| Compound | System | Theory | Remark | log K for binding at 25 °C |
|---|---|---|---|---|
| complex-formation step [Hg(C2H3O2)(H2O)3]⁺ + C2H3O2⁻ → [Hg(C2H3O2)2(H2O)2] + H2O in aqueous medium | ligand, in any protonation state: acetate | DLPNO-CCSD(T)/CBS//B3LYP-D4 plus ωB97M-V/SMD solvation with no outer waters | the same calculation in ωB97M-V/SMD missed its lab check; the method's mean absolute error on like measurements is 9.5 log units | 12.2 |
| the aqueous equilibrium [Hg(C2H5NO2)(OH)]⁺ + C2H4NO2⁻ + H2O ⇌ [Hg(C2H4NO2)2(H2O)2] | ligand, in any protonation state: glycinate | r2SCAN-D4/SMD//B3LYP-D4 with no outer waters | the same calculation in ωB97M-V/SMD missed its lab check; the method's mean absolute error on like measurements is 10.1 log units | 11.6 |
| the aqueous equilibrium [Ce(C2H4NO2)2(H2O)5]⁺ + C2H4NO2⁻ ⇌ [Ce(C2H4NO2)3(H2O)3] + 2 H2O | ligand, in any protonation state: glycinate | ωB97M-V/C-PCM//B3LYP-D4 with no outer waters | the same calculation in ωB97M-V/SMD missed its lab check | 11.4 |
| the aqueous equilibrium [Ga(C2H3O2)2(H2O)4]⁺ + C2H3O2⁻ ⇌ [Ga(C2H3O2)3(H2O)3] + H2O | ligand, in any protonation state: acetate | r2SCAN-D4/SMD//B3LYP-D4 with 12 explicit outer waters | the same calculation in ωB97M-V/SMD missed its lab check; the method's mean absolute error on like measurements is 2.9 log units | 2.9 |